Calculated properties

Q: What does optB86b-vdW on r2SCAN geometries give for gold diffusing by the vacancy mechanism in NbC (niobium carbide) (Fm-3m) (Nb sublattice, paired with V_Nb, rich limits at the elemental references or the onset of spontaneous vacancy formation, other compounds not considered) (remark: the same calculation in r2SCAN missed its lab check; an upper bound; diffusion in real samples may be far faster)?
A: The Q with thermal equilibrium vacancies (Nb-rich limit) is 5.86 eV and the Q with thermal equilibrium vacancies (C-rich limit) is 5.73 eV.

Q: What does RPBE on r2SCAN geometries give for yttrium diffusing by the vacancy mechanism in Al3Ni2 (P-3m1) (Al sublattice, paired with V_Al, rich limits at the elemental references or the onset of spontaneous vacancy formation, other compounds not considered) (remark: the same calculation in r2SCAN missed its lab check; diffusion in real samples may be far faster)?
A: The Q with thermal equilibrium vacancies (Ni-rich limit) is 2.22 eV and the Q with thermal equilibrium vacancies (Al-rich limit) is 3.22 eV.

Task: estimate the optB86b-vdW on r2SCAN geometries result for Ga migration by the vacancy mechanism in ZrSi2 (Cmcm) (on Si's site, paired with a vacancy of Si, axes c < a < b, rich limits set by the pure elements or spontaneous vacancies, ignoring other compounds) (remark: the same calculation in r2SCAN missed its lab check; diffusion in real samples may be far faster).
Answer: Q with thermal equilibrium vacancies (Zr-rich limit) 1.21 eV and Q with thermal equilibrium vacancies (Si-rich limit) 2.21 eV

Q: What does PBEsol on r2SCAN geometries give for platinum diffusing by the vacancy mechanism in RhAl (rhodium aluminide) (Pm-3m) (Rh sublattice, paired with V_Rh, rich limits at the elemental references or the onset of spontaneous vacancy formation, other compounds not considered) (remark: the same calculation in r2SCAN missed its lab check; an upper bound; diffusion in real samples may be far faster)?
A: The Q with thermal equilibrium vacancies (Rh-rich limit) is 5.29 eV and the Q with thermal equilibrium vacancies (Al-rich limit) is 3.36 eV.

Task: estimate the optB86b-vdW on r2SCAN geometries result for osmium diffusing by the vacancy mechanism in MoC (molybdenum monocarbide) (P-6m2) (Mo sublattice, paired with V_Mo, rich limits at the elemental references or the onset of spontaneous vacancy formation, other compounds not considered) (remark: the same calculation in r2SCAN missed its lab check; diffusion in real samples may be far faster).
Answer: Q with thermal equilibrium vacancies (Mo-rich limit) 9.24 eV and Q with thermal equilibrium vacancies (C-rich limit) 8.79 eV

Q: What does optB86b-vdW on r2SCAN geometries give for beryllium diffusing by the vacancy mechanism in TaN (tantalum nitride) (P-6m2) (N sublattice, paired with V_N, rich limits at the elemental references or the onset of spontaneous vacancy formation, other compounds not considered) (remark: the same calculation in r2SCAN missed its lab check; may not be converged with the cell's size; diffusion in real samples may be far faster)?
A: The Q with thermal equilibrium vacancies (Ta-rich limit) is 5.15 eV and the Q with thermal equilibrium vacancies (N-rich limit) is 7.82 eV.

Q: What does PBEsol on r2SCAN geometries give for ruthenium diffusing by the vacancy mechanism in NbSi2 (niobium disilicide) (P6222) (Nb sublattice, paired with V_Nb, rich limits at the elemental references or the onset of spontaneous vacancy formation, other compounds not considered) (remark: the same calculation in r2SCAN missed its lab check; an upper bound; diffusion in real samples may be far faster)?
A: The Q with thermal equilibrium vacancies (Nb-rich limit) is 8.65 eV and the Q with thermal equilibrium vacancies (Si-rich limit) is 6.68 eV.

Q: What does RPBE on r2SCAN geometries give for cadmium diffusing by the vacancy mechanism in AlOs (Pm-3m) (Al sublattice, paired with V_Al, rich limits at the elemental references or the onset of spontaneous vacancy formation, other compounds not considered) (remark: the same calculation in r2SCAN missed its lab check; an upper bound; diffusion in real samples may be far faster)?
A: The Q with thermal equilibrium vacancies (Os-rich limit) is 5.06 eV and the Q with thermal equilibrium vacancies (Al-rich limit) is 5.79 eV.

Q: What does r2SCAN meta-GGA give for yttrium diffusing by the vacancy mechanism in Al3Ru2 (I4/mmm) (Ru sublattice, paired with V_Ru, rich limits at the elemental references or the onset of spontaneous vacancy formation, other compounds not considered) (remark: this method missed its lab check; an upper bound; diffusion in real samples may be far faster)?
A: The Q with thermal equilibrium vacancies (Ru-rich limit) is 5.09 eV and the Q with thermal equilibrium vacancies (Al-rich limit) is 3.17 eV.